DFT results

1. YMn2Si [R3m], neutral Si vacancy, 32-atom cell, from the pure elements: PET-OMat-S (machine-learned potential) ΔE_f 2.87 eV
2. MgC5P2H16O9Cl2 [P-1], neutral C vacancy (site 3 of 5), 70-atom supercell, elemental reference states: rVV10 ΔE_f 0.87 eV
3. Ge2PtS2Te2, neutral Pt vacancy in a sheet, 35-atom supercell, elemental reference states: MACE-MPA-0 (machine-learned potential) (remark: doubtful: it relaxed to a cell whose proportions differ from the given one's by over 8%) ΔE_f 1.38 eV
4. Hf4Zr3C2N5 [P1], neutral Zr vacancy (site 1 of 3), 42-atom cell, from the pure elements: r²SCAN (remark: doubtful) ΔE_f 2.58 eV
5. AuCu5 [P-62m], neutral Cu vacancy (next to 3 Au and 9 Cu), copper-rich, 36 atoms/cell: optB88-vdW (remark: doubtful: it includes the strain energy of another functional's geometry) ΔE_f 0.42 eV
6. ZnSnSiO5 [Amm2], neutral Zn-on-Sn antisite, 48-atom cell, from the pure elements: GGA-PBEsol ΔE_f 2.79 eV
7. CuGeF6 [P-1], neutral Cu on the Ge site, 32-atom supercell, elemental reference states: HSE (remark: doubtful: it includes the strain energy of another functional's geometry) ΔE_f 7.51 eV
8. MgZrCo4 [F-43m], neutral Zr on the Co site, 24-atom supercell, elemental reference states: GGA-PBEsol ΔE_f 1.32 eV
9. BaPd4Bi2 [P42/mnm], neutral Bi vacancy, 28-atom cell, from the pure elements: GGA-PBEsol ΔE_f 1.45 eV
10. SrNiCu2 [R3m], neutral Cu vacancy (site 1 of 2), 32-atom cell, from the pure elements: BEEF-vdW (remark: doubtful: it includes the strain energy of another functional's geometry) ΔE_f 1.06 eV
11. SrCa2Pt [Pnma], neutral O in an interstitial position, 32-atom supercell, elemental reference states: LAK (remark: doubtful: it includes the strain energy of another functional's geometry) ΔE_f -5.77 eV
12. Sr2CaI6, neutral Ca vacancy in a sheet, 45-atom supercell, elemental reference states: LDA (remark: doubtful: it includes the strain energy of another functional's geometry) ΔE_f 7.08 eV
13. Ti8C3N2 [C2/m], neutral C on the N site, 26-atom supercell, elemental reference states: PET-MAD-S 1.6 (machine-learned potential) ΔE_f 2.13 eV
14. Ga5AlN6 [C222], neutral N vacancy (next to 1 Al and 3 Ga), 24-atom cell, from the pure elements: SevenNet-0 (machine-learned potential) ΔE_f 4.82 eV
15. Y6ScGaN8 [P2/m], neutral Y vacancy (site 3 of 4), 32-atom supercell, elemental reference states: SevenNet-l3i5 (machine-learned potential) ΔE_f 7.44 eV
16. SrAs [Immm], neutral As vacancy, strontium-rich, 32 atoms/cell: vdW-DF-C09 (remark: doubtful: it includes the strain energy of another functional's geometry) ΔE_f -0.45 eV
17. TiMo2Ge6 [C222], neutral Ti on the Ge site (next to 5 Ge, 2 Mo and 3 Ti), 36-atom supercell, elemental reference states: LDA (remark: doubtful: it includes the strain energy of another functional's geometry) ΔE_f -0.20 eV
18. GaAl5N6 [Amm2], neutral N vacancy (site 5 of 6), 48-atom supercell, elemental reference states: PET-OMat-S (machine-learned potential) ΔE_f 4.18 eV
19. RuGa2Al6 [P31m], neutral Ga vacancy, 27-atom supercell, elemental reference states: GGA-PBEsol ΔE_f 1.40 eV
20. Sc2GeTe [R-3m], neutral O in an interstitial position, 28-atom supercell, elemental reference states: HSE (remark: doubtful: it includes the strain energy of another functional's geometry) ΔE_f -2.68 eV
21. Pb3Sn2Se4Te [Cm], neutral Pb vacancy (site 3 of 3), 30-atom supercell, elemental reference states: r²SCAN (remark: doubtful) ΔE_f 1.41 eV
22. PbSn3Se4 [Cmmm], neutral O in an interstitial position, 32-atom supercell, elemental reference states: GGA-PBEsol ΔE_f -0.69 eV
23. Cd3Zn4Se7 [R3], neutral Zn vacancy (site 2 of 2), 42-atom supercell, elemental reference states: GGA-PBEsol (remark: doubtful) ΔE_f 3.10 eV
24. Ti3SiO8 [Pm], neutral Si self-interstitial, 24-atom supercell, elemental reference states: r²SCAN ΔE_f 2.73 eV
25. La2Au3ZnGa4 [P-4m2], neutral La vacancy, 30-atom supercell, elemental reference states: GGA-PBEsol ΔE_f 4.21 eV
26. Sr2Au [Pnnm], neutral Sr interstitial, 24-atom cell, Au-rich: SOGGA (remark: doubtful: it includes the strain energy of another functional's geometry) ΔE_f 1.12 eV
27. SrAg4In8 [C2/m], neutral In self-interstitial, 26-atom supercell, elemental reference states: HSE (remark: doubtful: it includes the strain energy of another functional's geometry) ΔE_f 2.25 eV
28. La2FePdO6 [R-3], neutral Fe on the La site, 30-atom supercell, elemental reference states: HSE (remark: not the ground state; doubtful: it includes the strain energy of another functional's geometry) ΔE_f 5.74 eV
29. TaPt9Ga2 [P4/mmm], neutral N in an interstitial position, 24-atom supercell, elemental reference states: GGA-PBEsol ΔE_f 3.37 eV
30. Hf4Ti2CN5 [P3m1], neutral N on the C site, 48-atom supercell, elemental reference states: r²SCAN+SOC (remark: doubtful: it includes the strain energy of another functional's geometry) ΔE_f -1.50 eV
31. K2TlSbCl6 [R3], neutral Cl self-interstitial, 30-atom supercell, elemental reference states: LDA (remark: doubtful: it includes the strain energy of another functional's geometry) ΔE_f -0.22 eV
32. TiMo2TaSi4 [Pmm2], neutral Mo-on-Ti antisite, 32-atom cell, from the pure elements: MS-B86bl (remark: doubtful: it includes the strain energy of another functional's geometry) ΔE_f 1.02 eV